Relaxed structures from a DFT study of I on C's site in B4C (Cm)

They can include metastable forms and reference structures, such as a clean host or a free molecule. Learned potentials proposed many of the starting structures, and made any amorphous part.

A periodic cell (B96C23I, charge +3), relaxed in r2SCAN with forces of up to 0.26 eV/Å left:
120
Lattice="-4.8622 0 8.8409 -8.7521 -5.594 -0.0004 8.7521 -5.594 0.0004" pbc="T T T"
B 4.331 -8.393 0.006
B 4.333 -2.809 0.006
B 0.817 -9.755 0.502
B 0.875 -7.054 0.515
B -3.563 -6.967 0.514
B 5.204 -6.96 0.539
B -3.562 -4.234 0.515
B 5.208 -4.241 0.538
B 0.875 -4.147 0.514
B 0.819 -1.445 0.501
B -2.079 -7.525 1.338
B -6.432 -6.508 1.271
B -6.432 -4.697 1.268
B -2.08 -3.678 1.339
B -0.622 -10.282 1.419
B -2.03 -9.308 1.351
B -4.993 -7.474 1.44
B -0.534 -6.53 1.415
B 2.358 -6.51 1.355
B -0.533 -4.668 1.412
B 2.359 -4.693 1.354
B -4.995 -3.725 1.44
B -2.03 -1.895 1.35
B -0.622 -0.917 1.42
B 3.77 -7.501 1.452
B 3.773 -3.7 1.452
B -1.819 -5.595 1.998
B 0.879 -9.744 2.241
B 0.881 -1.458 2.24
B -3.477 -6.975 2.297
B 0.936 -7.033 2.298
B 5.291 -6.974 2.29
B -3.476 -4.223 2.296
B 0.935 -4.168 2.298
B 5.294 -4.225 2.288
B -7.099 -5.602 2.592
B -2.587 -8.402 2.808
B 1.826 -5.599 2.8
B -2.589 -2.795 2.808
B -4.386 -8.408 2.934
B -8.807 -5.6 2.888
C -2.965 -5.597 2.939
B -4.386 -2.791 2.935
B 0.051 -5.601 2.993
C 1.044 -8.401 3.108
C 5.43 -5.6 3.107
C 1.044 -2.801 3.107
B -0.297 -8.418 3.614
B 4.094 -5.599 3.599
B -0.297 -2.781 3.614
I -5.523 -5.596 3.887
C -1.639 -8.389 4.093
C 2.748 -5.598 4.093
C -1.639 -2.809 4.092
C -5.083 -8.485 4.442
B 1.889 -8.33 4.443
C -9.478 -5.598 4.394
B -2.438 -5.6 4.423
B 6.301 -5.601 4.424
B 1.889 -2.87 4.44
C -5.082 -2.711 4.444
C -0.693 -5.6 4.461
B -1.585 -9.755 4.952
B -1.573 -7.038 4.967
B 2.787 -6.924 4.975
B 2.79 -4.275 4.974
B -1.574 -4.161 4.968
B -1.582 -1.445 4.951
B -5.932 -7.206 5.077
B -5.929 -3.991 5.082
B -4.445 -9.354 5.809
B -4.411 -7.573 5.823
B -8.823 -6.502 5.768
B -0.076 -6.497 5.81
B -8.824 -4.699 5.766
B -3.034 -4.685 5.849
B -0.077 -4.704 5.806
B -4.41 -3.629 5.828
B -4.444 -1.848 5.807
B -3.017 -10.297 5.863
B -7.42 -7.522 5.888
B 1.339 -7.457 5.887
B -3.034 -6.514 5.852
B -7.42 -3.675 5.892
B 1.339 -3.74 5.888
B -3.016 -0.901 5.865
B -1.508 -9.769 6.699
B -1.518 -7.024 6.708
B 2.852 -6.949 6.723
B -1.518 -4.176 6.709
B 2.852 -4.248 6.721
B -1.505 -1.431 6.697
B -5.882 -7.011 6.751
B -5.882 -4.186 6.752
B -5.014 -8.431 7.246
B -9.392 -5.599 7.212
B -0.652 -5.599 7.24
B -5.014 -2.766 7.248
B -11.186 -5.6 7.315
B -2.438 -5.601 7.323
B -6.816 -8.421 7.353
B -6.816 -2.778 7.355
C -1.384 -8.398 7.525
C -5.751 -5.599 7.519
C 2.952 -5.599 7.547
C -1.381 -2.802 7.524
B -7.121 -5.6 7.933
B -2.727 -8.414 7.984
B 1.611 -5.601 8.021
B -2.725 -2.783 7.982
C -4.064 -8.399 8.512
C -8.439 -5.599 8.502
C 0.278 -5.599 8.536
C -4.061 -2.799 8.512
C -7.551 -8.405 8.817
C -11.941 -5.599 8.774
B -4.845 -5.601 8.8
C -3.153 -5.599 8.811
B 3.838 -5.601 8.832
C -7.552 -2.79 8.817

A periodic cell (B96C23I, charge +3), relaxed in HSE06 with forces of up to 0.28 eV/Å left:
120
Lattice="-4.8622 0 8.8409 -8.7521 -5.594 -0.0004 8.7521 -5.594 0.0004" pbc="T T T"
B -4.383 -8.367 0.004
B 0.017 -5.597 0.003
B -4.382 -2.83 0.008
B 0.824 -9.737 0.483
B -3.455 -6.965 0.484
B 0.879 -7.028 0.53
B 5.209 -6.969 0.54
B -3.446 -4.227 0.485
B 0.88 -4.165 0.529
B 5.209 -4.224 0.537
B 0.821 -1.452 0.482
B -2.025 -9.285 1.333
B -1.972 -7.501 1.305
B -6.452 -6.497 1.263
B -6.451 -4.704 1.261
B -1.966 -3.688 1.304
B -2.023 -1.906 1.332
B -0.629 -10.268 1.392
B -0.564 -6.501 1.429
B 2.377 -6.505 1.363
B -0.56 -4.686 1.426
B 2.379 -4.695 1.359
B -0.63 -0.915 1.393
B 3.794 -7.509 1.477
B -4.945 -7.397 1.465
B -4.939 -3.798 1.474
B 3.792 -3.682 1.475
B 0.859 -9.718 2.22
B 0.857 -1.474 2.218
B -3.347 -6.965 2.258
B 0.936 -7.01 2.277
B 5.316 -6.967 2.283
B -3.328 -4.219 2.259
B 0.939 -4.181 2.276
B 5.314 -4.219 2.28
B -7.192 -5.599 2.547
B -4.356 -5.578 2.519
B -2.548 -8.404 2.809
B 1.816 -5.595 2.802
B -2.542 -2.78 2.811
B -4.333 -8.418 2.94
B -8.85 -5.594 2.857
B 0.022 -5.594 2.924
B -4.328 -2.769 2.944
C 1.073 -8.393 3.096
C -3.049 -5.59 3.066
C 5.451 -5.593 3.1
C 1.072 -2.799 3.093
B -0.273 -8.364 3.581
B 4.105 -5.593 3.571
B -0.272 -2.825 3.583
I -5.799 -5.59 3.991
C -1.608 -8.383 4.092
C 2.768 -5.594 4.085
C -1.605 -2.802 4.096
C -5.036 -8.49 4.438
B 1.908 -8.305 4.43
C -9.474 -5.593 4.383
B -2.395 -5.596 4.449
C -0.68 -5.594 4.434
B 1.906 -2.883 4.426
C -5.034 -2.698 4.44
B -2.435 0 4.424
B -1.556 -9.749 4.945
B -1.554 -1.437 4.946
B -1.545 -7.032 4.969
B 2.821 -6.91 4.965
B 2.821 -4.277 4.963
B -1.546 -4.157 4.97
B -5.88 -7.266 5.094
B -5.878 -3.919 5.101
B -4.412 -9.351 5.805
B -4.365 -7.57 5.829
B -8.796 -6.495 5.756
B -0.053 -6.486 5.795
B -8.795 -4.695 5.754
B -0.052 -4.706 5.792
B -4.365 -3.625 5.837
B -4.409 -1.841 5.803
B -2.982 -10.29 5.863
B -7.39 -7.527 5.884
B 1.37 -7.443 5.875
B -2.996 -6.504 5.87
B -2.995 -4.683 5.869
B -7.392 -3.655 5.888
B 1.368 -3.74 5.876
B -2.983 -0.892 5.865
B -1.473 -9.764 6.695
B -1.484 -7.019 6.716
B 2.882 -6.944 6.711
B -1.483 -4.169 6.716
B 2.88 -4.241 6.708
B -1.474 -1.421 6.693
B -5.847 -7.006 6.757
B -5.847 -4.179 6.76
B -4.983 -8.428 7.245
B -9.348 -5.593 7.204
B -0.62 -5.594 7.237
B -4.983 -2.758 7.247
B -6.787 -8.423 7.347
B -11.15 -5.593 7.31
B -2.406 -5.594 7.346
B -6.788 -2.763 7.349
C -1.351 -8.404 7.533
C -5.702 -5.593 7.504
C 2.967 -5.592 7.529
C -1.352 -2.783 7.53
B -2.701 -8.381 7.987
B -7.047 -5.596 7.988
B 1.625 -5.598 8.015
B -2.701 -2.806 7.987
C -4.039 -8.384 8.506
C -8.39 -5.595 8.485
C 0.294 -5.598 8.548
C -4.039 -2.805 8.508
C -7.523 -8.415 8.814
C -11.93 -5.594 8.765
C -3.122 -5.597 8.831
B 3.848 -5.595 8.816
C -7.522 -2.773 8.816

A periodic cell (B96C23I, charge +2, net moment 1 μB), relaxed in HSE06:
120
Lattice="-4.8622 0 8.8409 -8.7521 -5.594 -0.0004 8.7521 -5.594 0.0004" pbc="T T T"
B 0.818 -9.746 0.489
B -3.517 -6.956 0.52
B 0.876 -7.03 0.511
B 5.206 -6.959 0.525
B -3.518 -4.238 0.523
B 0.882 -4.15 0.495
B 5.208 -4.235 0.524
B 0.821 -1.44 0.484
B -2.039 -9.305 1.324
B -2.01 -7.514 1.322
B -6.433 -6.499 1.259
B 2.387 -6.499 1.326
B -6.434 -4.69 1.259
B 2.39 -4.688 1.317
B -2.009 -3.681 1.323
B -2.038 -1.892 1.324
B -0.629 -10.276 1.396
B -4.97 -7.46 1.434
B 3.787 -7.502 1.433
B -0.565 -6.512 1.407
B -0.556 -4.655 1.393
B -4.969 -3.728 1.434
B 3.789 -3.688 1.435
B -0.628 -0.912 1.398
B 0.866 -9.731 2.223
B 0.957 -7.014 2.25
B 0.969 -4.149 2.23
B 0.873 -1.453 2.221
B -3.42 -6.963 2.268
B 5.297 -6.972 2.27
B -3.417 -4.235 2.275
B 5.295 -4.223 2.268
B -7.132 -5.593 2.573
B -2.575 -8.409 2.772
B 0.129 -5.558 2.848
B 1.871 -5.587 2.754
B -2.572 -2.791 2.777
B -4.365 -8.391 2.919
B -8.823 -5.594 2.866
B -4.362 -2.801 2.917
C -3.042 -5.601 2.991
C 1.042 -8.382 3.09
C 5.438 -5.597 3.088
C 1.056 -2.797 3.087
B -0.306 -8.393 3.58
B -1.648 -5.68 3.587
B 4.1 -5.594 3.569
B -0.297 -2.795 3.563
I -5.575 -5.588 3.854
C -1.652 -8.386 4.084
C 2.759 -5.588 4.079
C -1.636 -2.816 4.083
C -5.079 -8.473 4.439
B 1.892 -8.328 4.424
C -9.487 -5.597 4.382
B 6.297 -5.6 4.413
C -0.406 -5.458 4.408
B 1.895 -2.859 4.427
C -5.079 -2.711 4.431
B -2.952 -5.687 4.554
B -1.582 -9.759 4.942
B -1.709 -7.034 4.937
B -1.609 -4.19 4.921
B -1.583 -1.444 4.94
B 2.788 -6.919 4.953
B 2.796 -4.265 4.96
B -5.933 -7.192 5.068
B -5.926 -3.991 5.065
B -4.451 -9.348 5.804
B -8.825 -6.498 5.756
B -0.081 -6.49 5.773
B -8.822 -4.698 5.753
B -0.04 -4.681 5.793
B -4.43 -3.61 5.833
B -4.453 -1.841 5.793
B -3.014 -10.292 5.855
B -4.455 -7.581 5.857
B -7.418 -7.515 5.88
B 1.337 -7.459 5.866
B -3.064 -4.666 5.921
B -7.417 -3.67 5.876
B 1.359 -3.719 5.889
B -3.016 -0.896 5.855
B -3.115 -6.533 5.979
B -1.502 -9.767 6.687
B -1.51 -7.018 6.671
B 2.844 -6.943 6.706
B -5.887 -4.184 6.744
B -1.515 -4.174 6.683
B 2.851 -4.243 6.714
B -1.502 -1.424 6.686
B -5.898 -7.002 6.753
B -9.378 -5.595 7.205
B -0.642 -5.592 7.211
B -5.023 -2.753 7.239
B -5.029 -8.433 7.254
B -11.179 -5.594 7.306
B -2.436 -5.597 7.348
B -6.821 -2.772 7.347
B -6.818 -8.416 7.355
C -1.374 -8.386 7.503
C -5.746 -5.591 7.513
C 2.953 -5.595 7.533
C -1.37 -2.802 7.506
B -2.719 -8.405 7.983
B -7.093 -5.591 8.006
B 1.614 -5.598 8.018
B -2.717 -2.775 7.974
C -4.059 -8.392 8.501
C -8.436 -5.596 8.497
C 0.272 -5.595 8.511
C -4.057 -2.787 8.487
C -7.543 -8.406 8.82
B -0.51 -8.4 8.837
C -11.941 -5.592 8.766
B -4.865 -5.59 8.83
C -3.128 -5.593 8.818
B 3.844 -5.596 8.816
C -7.543 -2.784 8.818
B -0.508 -2.794 8.838

A periodic cell (B96C23I, charge +1), relaxed in HSE06 with forces of up to 0.37 eV/Å left:
120
Lattice="-4.8622 0 8.8409 -8.7521 -5.594 -0.0004 8.7521 -5.594 0.0004" pbc="T T T"
B 0.819 -9.742 0.492
B -3.512 -6.957 0.525
B 0.878 -7.019 0.513
B 5.209 -6.962 0.519
B -3.513 -4.244 0.529
B 5.213 -4.235 0.517
B 0.895 -4.143 0.482
B 0.824 -1.439 0.482
B -2.035 -9.301 1.322
B -1.999 -7.502 1.328
B -6.434 -6.495 1.263
B 2.399 -6.496 1.323
B -6.436 -4.688 1.265
B 2.417 -4.686 1.288
B -1.997 -3.688 1.326
B -2.035 -1.898 1.322
B -0.628 -10.277 1.394
B -4.966 -7.457 1.435
B 3.792 -7.509 1.429
B -0.55 -6.484 1.413
B -0.532 -4.653 1.393
B -4.962 -3.734 1.436
B 3.801 -3.685 1.425
B -0.625 -0.913 1.397
B 0.859 -9.724 2.228
B 1.017 -4.13 2.201
B 0.873 -1.449 2.224
B -3.409 -6.958 2.274
B 0.959 -6.986 2.254
B 5.301 -6.978 2.266
B -3.4 -4.257 2.286
B 5.3 -4.224 2.262
B -7.132 -5.587 2.583
B 1.901 -5.567 2.729
B -2.574 -8.413 2.77
B 0.186 -5.494 2.845
B -2.566 -2.798 2.777
B -4.362 -8.391 2.918
B -8.826 -5.594 2.865
B -4.356 -2.808 2.913
C -3.01 -5.617 3.009
C 1.02 -8.368 3.091
C 5.441 -5.601 3.082
C 1.061 -2.791 3.082
B -0.326 -8.35 3.603
B 4.105 -5.591 3.565
B -0.292 -2.857 3.571
B -1.669 -5.736 3.77
I -5.547 -5.598 3.852
C -1.677 -8.398 4.097
C 2.768 -5.581 4.077
C -1.636 -2.819 4.086
C -0.345 -5.325 4.335
C -5.081 -8.473 4.448
B 1.886 -8.328 4.416
C -9.491 -5.601 4.382
B 6.294 -5.605 4.413
B 1.896 -2.858 4.429
C -5.082 -2.711 4.425
B -2.978 -5.767 4.595
B -1.588 -9.768 4.941
B 2.781 -6.917 4.944
B -1.611 -4.214 4.91
B -1.586 -1.451 4.936
B -1.821 -7.053 4.968
B 2.794 -4.262 4.964
B -5.932 -7.186 5.071
B -5.923 -3.997 5.05
B -0.112 -6.471 5.718
B -4.459 -9.346 5.815
B 1.316 -7.455 5.848
B -8.83 -6.501 5.754
B -8.827 -4.702 5.751
B -0.021 -4.683 5.766
B -4.43 -3.609 5.829
B -4.462 -1.84 5.788
B -3.019 -10.295 5.859
B -4.481 -7.584 5.903
B -7.422 -7.514 5.879
B -3.071 -4.677 5.922
B -7.418 -3.674 5.865
B 1.358 -3.717 5.9
B -3.02 -0.899 5.855
B -3.177 -6.551 6.034
B -1.504 -9.77 6.687
B -1.515 -7.019 6.655
B 2.831 -6.943 6.698
B -5.889 -4.185 6.734
B -1.514 -4.183 6.67
B 2.843 -4.244 6.72
B -1.505 -1.429 6.684
B -5.915 -7.004 6.763
B -9.38 -5.598 7.205
B -0.654 -5.59 7.195
B -5.031 -2.751 7.231
B -5.049 -8.439 7.274
B -11.18 -5.597 7.307
B -2.438 -5.606 7.347
B -6.829 -2.773 7.337
B -6.827 -8.418 7.36
C -1.374 -8.388 7.501
C -5.746 -5.587 7.515
C 2.95 -5.6 7.535
C -1.362 -2.807 7.504
B -2.727 -8.38 7.965
B -7.088 -5.591 8.017
B 1.604 -5.6 8.003
B -2.713 -2.787 7.954
C -4.06 -8.389 8.505
C -8.435 -5.599 8.494
C 0.266 -5.597 8.502
C -4.052 -2.778 8.471
C -7.54 -8.405 8.822
B -0.51 -8.406 8.836
C -11.941 -5.589 8.767
B -4.851 -5.586 8.827
C -3.11 -5.589 8.812
B 3.844 -5.596 8.818
C -7.541 -2.789 8.815
B -0.503 -2.792 8.836

A periodic cell (B96C23I, net moment 1 μB), relaxed in HSE06 with forces of up to 0.33 eV/Å left:
120
Lattice="-4.8622 0 8.8409 -8.7521 -5.594 -0.0004 8.7521 -5.594 0.0004" pbc="T T T"
B 0.824 -9.738 0.489
B -3.513 -6.955 0.533
B 0.877 -7.018 0.512
B 5.207 -6.963 0.519
B -3.511 -4.24 0.527
B 5.212 -4.236 0.514
B 0.894 -4.143 0.484
B 0.823 -1.437 0.486
B -2.035 -9.297 1.32
B -2 -7.497 1.336
B -6.438 -6.495 1.269
B 2.401 -6.498 1.322
B -6.438 -4.688 1.267
B 2.421 -4.688 1.284
B -1.995 -3.688 1.324
B -2.035 -1.898 1.322
B -0.627 -10.274 1.394
B -4.966 -7.459 1.438
B 3.791 -7.512 1.429
B -0.549 -6.479 1.419
B -0.53 -4.655 1.393
B -4.962 -3.736 1.436
B 3.802 -3.685 1.422
B -0.627 -0.911 1.397
B 0.857 -9.722 2.231
B 1.021 -4.134 2.204
B 0.869 -1.45 2.231
B -3.412 -6.95 2.286
B 0.962 -6.984 2.255
B 5.301 -6.981 2.265
B -3.395 -4.256 2.283
B 5.301 -4.224 2.26
B -7.133 -5.587 2.592
B 1.91 -5.567 2.722
B -2.575 -8.415 2.772
B -2.562 -2.8 2.776
B -4.361 -8.391 2.917
B -8.828 -5.597 2.864
B 0.194 -5.5 2.865
B -4.355 -2.809 2.912
C -3.002 -5.604 3.014
C 1.009 -8.365 3.095
C 5.441 -5.603 3.081
C 1.059 -2.79 3.083
B -0.34 -8.326 3.617
B 4.105 -5.588 3.564
B -0.281 -2.954 3.606
B -1.648 -5.761 3.784
I -5.532 -5.597 3.845
C -1.69 -8.428 4.1
C 2.771 -5.579 4.079
C -1.64 -2.845 4.085
C -5.08 -8.474 4.447
B 1.883 -8.325 4.417
C -9.495 -5.612 4.381
C -0.278 -5.332 4.352
B 1.898 -2.853 4.427
C -5.086 -2.711 4.426
B -2.46 -0.028 4.415
B -2.965 -5.67 4.602
B -1.597 -9.783 4.939
B -1.831 -7.045 4.928
B 2.783 -6.918 4.944
B -1.649 -4.262 4.894
B -1.584 -1.473 4.934
B 2.788 -4.258 4.964
B -5.92 -7.182 5.065
B -5.926 -3.995 5.053
B -0.087 -6.446 5.676
B -8.833 -4.704 5.749
B -4.462 -9.35 5.813
B 1.318 -7.443 5.849
B -8.831 -6.503 5.752
B -0.035 -4.645 5.773
B -4.464 -1.848 5.793
B -3.023 -10.307 5.86
B -4.466 -7.588 5.896
B -7.412 -7.502 5.877
B -7.425 -3.669 5.864
B 1.351 -3.698 5.908
B -4.443 -3.616 5.858
B -3.019 -0.913 5.857
B -3.155 -6.565 6.022
B -3.114 -4.679 5.955
B -1.509 -7.013 6.635
B -1.509 -9.771 6.688
B 2.832 -6.94 6.699
B -5.902 -4.18 6.741
B -1.508 -4.186 6.666
B 2.839 -4.238 6.72
B -1.503 -1.435 6.685
B -5.904 -6.999 6.758
B -9.383 -5.6 7.204
B -0.655 -5.601 7.186
B -5.042 -2.747 7.241
B -5.048 -8.435 7.273
B -11.181 -5.601 7.308
B -2.437 -5.6 7.342
B -6.834 -2.767 7.338
B -6.822 -8.407 7.359
C -1.366 -8.385 7.494
C -5.748 -5.585 7.52
C 2.945 -5.595 7.534
C -1.363 -2.808 7.508
B -2.733 -8.332 7.913
B -2.716 -2.799 7.947
B -7.088 -5.594 8.025
B 1.59 -5.605 7.977
C -4.053 -8.388 8.499
C -8.437 -5.599 8.494
C 0.262 -5.6 8.502
C -4.053 -2.776 8.473
C -7.54 -8.401 8.823
B -0.513 -8.407 8.833
C -11.941 -5.588 8.77
B -4.847 -5.585 8.828
C -3.106 -5.587 8.808
B 3.84 -5.593 8.819
C -7.546 -2.785 8.814
B -0.503 -2.791 8.837

A periodic cell (B96C23I, charge -1), relaxed in HSE06 with forces of up to 0.38 eV/Å left:
120
Lattice="-4.8622 0 8.8409 -8.7521 -5.594 -0.0004 8.7521 -5.594 0.0004" pbc="T T T"
B -4.412 -8.357 0.024
B 0.858 -1.49 0.443
B 0.826 -9.761 0.475
B 0.882 -7.044 0.484
B 5.204 -6.96 0.519
B -3.515 -4.234 0.531
B 0.87 -4.152 0.478
B 5.205 -4.222 0.525
B -3.515 -6.938 0.569
B -2.037 -9.29 1.328
B -6.438 -6.522 1.266
B 2.394 -6.508 1.295
B -6.44 -4.713 1.263
B 2.384 -4.696 1.309
B -2.007 -3.7 1.333
B -2.037 -1.904 1.316
B -0.628 -10.286 1.384
B -2.006 -7.492 1.365
B 3.787 -7.505 1.424
B -0.55 -6.522 1.403
B -0.558 -4.703 1.401
B -4.972 -3.735 1.442
B 3.786 -3.686 1.437
B -0.621 -0.933 1.371
B -4.966 -7.455 1.46
B 0.87 -9.754 2.216
B 0.989 -7.05 2.207
B 0.944 -4.202 2.235
B 0.859 -1.486 2.203
B 5.295 -6.972 2.262
B -3.405 -4.23 2.287
B 5.3 -4.216 2.267
B -3.428 -6.918 2.352
B -7.154 -5.624 2.58
B 1.864 -5.618 2.722
B -2.57 -8.401 2.793
B -8.838 -5.618 2.845
B -2.573 -2.78 2.776
B -4.359 -8.398 2.923
B 0.137 -5.677 2.851
B -4.365 -2.794 2.914
C 1.066 -8.404 3.067
C 5.434 -5.598 3.091
C -3.08 -5.524 3.101
C 1.025 -2.829 3.085
B -0.268 -8.385 3.6
B 4.09 -5.604 3.555
B -0.311 -2.879 3.623
I -5.568 -5.586 3.83
B -1.881 -5.589 4.012
C -1.61 -8.469 4.06
C 2.749 -5.61 4.059
C -1.662 -2.803 4.088
C -0.431 -5.815 4.322
C -5.084 -8.502 4.421
B 1.884 -8.332 4.42
C -9.49 -5.619 4.376
B 1.889 -2.876 4.411
C -5.083 -2.708 4.441
B -2.459 -0.025 4.422
B -3.206 -5.219 4.819
B -1.58 -9.786 4.934
B -1.457 -7.105 4.904
B 2.778 -4.288 4.944
B -1.573 -1.447 4.944
B -5.92 -7.214 5.038
B 2.775 -6.923 4.954
B -1.764 -4.121 5.021
B -5.939 -3.999 5.054
B -3.032 -6.601 5.728
B -8.818 -6.505 5.748
B -8.825 -4.709 5.744
B -0.09 -4.725 5.701
B -4.464 -9.389 5.789
B -4.394 -7.635 5.775
B -0.039 -6.54 5.77
B -4.493 -1.812 5.813
B -3.012 -10.313 5.856
B -7.407 -7.528 5.859
B 1.343 -7.473 5.879
B -7.426 -3.676 5.861
B 1.323 -3.749 5.853
B -4.479 -3.546 5.876
B -3.013 -0.913 5.874
B -3.028 -4.229 6.238
B -1.531 -6.99 6.649
B -1.501 -9.77 6.683
B -5.867 -7.012 6.713
B 2.814 -6.938 6.712
B -5.895 -4.18 6.737
B 2.83 -4.25 6.697
B -1.391 -4.099 6.695
B -1.48 -1.449 6.702
B -5.019 -8.445 7.217
B -9.37 -5.601 7.204
B -0.626 -5.603 7.178
B -6.819 -8.411 7.343
B -11.167 -5.609 7.308
B -2.441 -5.563 7.311
B -6.843 -2.774 7.347
B -5.093 -2.731 7.291
C -1.368 -8.383 7.497
C -5.739 -5.604 7.491
C 2.946 -5.589 7.532
B -2.801 -3.055 7.51
C -1.313 -2.778 7.544
B -2.722 -8.361 7.927
B -7.076 -5.603 8.011
B 1.604 -5.586 8.003
C -4.016 -2.812 8.431
C -4.051 -8.412 8.469
C -8.421 -5.595 8.503
C 0.275 -5.594 8.514
C -7.539 -8.384 8.839
B -0.518 -8.403 8.837
C -11.93 -5.615 8.763
B -4.852 -5.602 8.819
C -3.112 -5.609 8.798
B 3.853 -5.614 8.809
C -7.557 -2.786 8.817

A periodic cell (B96C23I, charge -2, net moment 1 μB), relaxed in HSE06:
120
Lattice="-4.8622 0 8.8409 -8.7521 -5.594 -0.0004 8.7521 -5.594 0.0004" pbc="T T T"
B -4.38 -8.365 0.023
B -4.393 -2.808 0.001
B 0.92 -7.056 0.435
B 0.819 -9.764 0.508
B 5.21 -6.954 0.52
B -3.498 -4.227 0.541
B 0.9 -4.188 0.457
B 5.225 -4.227 0.524
B 0.809 -1.475 0.525
B -3.488 -6.941 0.552
B -2.022 -9.306 1.337
B -1.966 -7.52 1.322
B -6.452 -6.542 1.307
B -0.513 -6.547 1.315
B 2.409 -6.51 1.259
B -6.45 -4.719 1.289
B -0.528 -4.709 1.304
B 2.396 -4.689 1.304
B -1.984 -3.67 1.314
B -2.038 -1.889 1.335
B -0.621 -10.29 1.416
B 3.793 -7.502 1.412
B -4.968 -3.737 1.443
B 3.806 -3.679 1.44
B -0.635 -0.92 1.419
B -4.939 -7.446 1.465
B 1.036 -7.086 2.139
B 0.975 -4.207 2.185
B 0.849 -9.743 2.271
B 5.285 -6.963 2.267
B -3.315 -6.902 2.309
B -3.389 -4.213 2.289
B 5.308 -4.206 2.275
B 0.787 -1.541 2.304
B -7.14 -5.642 2.611
B 0.089 -5.692 2.729
B 1.834 -5.634 2.71
B -2.534 -8.401 2.809
B -2.588 -2.753 2.821
B -4.338 -8.373 2.919
B -8.836 -5.613 2.897
B -4.373 -2.791 2.905
C -2.908 -5.517 3.022
C 0.987 -8.382 3.066
C 5.418 -5.584 3.103
C 0.841 -2.942 3.129
B 4.069 -5.593 3.554
B -1.364 -5.113 3.608
B -0.332 -7.872 3.681
B -0.593 -3.497 3.676
I -5.511 -5.59 3.849
C -1.664 -8.463 4.132
C 2.728 -5.607 4.06
C -0.446 -6.385 4.162
C -1.768 -2.697 4.162
C -5.093 -8.485 4.416
B 1.847 -8.32 4.396
C -9.505 -5.593 4.407
B 6.271 -5.59 4.449
B 1.78 -2.897 4.399
C -5.09 -2.707 4.428
B -2.717 -5.517 4.542
B -1.598 -9.773 4.939
B -1.704 -7.088 4.939
B 2.775 -6.932 4.949
B 2.757 -4.266 4.938
B -1.6 -1.404 4.948
B -5.951 -7.223 5.021
B -1.705 -4.063 5.009
B -5.942 -3.981 5.046
B -0.035 -6.437 5.72
B -4.468 -9.353 5.784
B -4.436 -7.58 5.809
B -8.84 -6.491 5.763
B -8.84 -4.696 5.761
B -0.127 -4.587 5.843
B -4.461 -1.842 5.799
B -3.025 -10.29 5.878
B -7.43 -7.513 5.859
B 1.336 -7.455 5.902
B -3.064 -6.505 5.887
B -7.435 -3.665 5.866
B 1.318 -3.713 5.9
B -4.454 -3.612 5.853
B -3.026 -0.882 5.888
B -3.104 -4.628 5.956
B -1.507 -9.763 6.698
B -5.895 -7.01 6.706
B -1.507 -7.008 6.679
B 2.843 -6.948 6.707
B -5.907 -4.18 6.725
B 2.84 -4.244 6.699
B -1.553 -4.14 6.733
B -1.51 -1.408 6.705
B -5.024 -8.435 7.22
B -9.381 -5.588 7.219
B -0.653 -5.564 7.18
B -5.038 -2.756 7.242
B -6.811 -8.407 7.343
B -11.187 -5.592 7.334
B -2.427 -5.598 7.324
B -6.822 -2.774 7.347
C -1.352 -8.39 7.519
C -5.745 -5.602 7.462
C 2.954 -5.596 7.54
C -1.368 -2.756 7.562
B -2.704 -8.389 7.939
B -7.072 -5.591 8.008
B 1.601 -5.599 7.986
B -2.723 -2.811 7.972
C -4.043 -8.439 8.456
C -8.413 -5.587 8.505
C 0.271 -5.591 8.502
C -4.065 -2.797 8.48
C -7.527 -8.402 8.825
C -11.945 -5.616 8.799
B -4.829 -5.612 8.759
C -3.092 -5.619 8.766
B 3.843 -5.612 8.839
C -7.541 -2.771 8.821
